Simulation summary

When a (221)-oriented surface of cubic W3Re intermetallic [Fm-3m, No. 225] is calculated with DFT (r2SCAN), the surface energy per unit area is 3.62 J m⁻².

We ran r2SCAN+rVV10 on a (100)-oriented surface of orthorhombic barium scandium telluride (BaSc2Te4) [Pnma, No. 62] and found that its ionization energy is 4.21 eV.

When a (111)-oriented surface of orthorhombic strontium nickel germanide (Sr2NiGe3) [Fmmm, No. 69] is calculated with RPBE, the E_ad of N using RPBE is 0.35 eV.

When hexagonal Gd2Tl intermetallic [P63/mmc, No. 194] is calculated with DFT (r2SCAN), the formation energy is -0.39 eV atom⁻¹.

We ran DFT (r2SCAN) on a (10-12)-oriented surface of hexagonal actinium platinum telluride (Ac4Pt3Te) [P63/mmc, No. 194] and found that its electron work function is 3.06 eV.

When tetragonal barium niobium oxide (Ba2NbO4) [I4/mmm, No. 139] is calculated with DFT-PBEsol, the density is 6.52 g/cm^3, the signed distance to the hull of all other phases (positive above) is 5 meV/atom and the DOS(E_F) is 0.37 per eV per atom.

When a (110)-oriented surface of tetragonal zinc beryllium oxide (ZnBeO2) [I-42d, No. 122] is calculated with the study of adsorption in HSE06+D4 (starting from r2SCAN's structures), the HSE06-D4 E_ad of H is 0.807 eV.

When a (10-17)-oriented surface of rhombohedral Bi3SbTe6 [R3m, No. 160] is calculated with r2SCAN+D4, the surface energy per unit area is 0.40 J m⁻².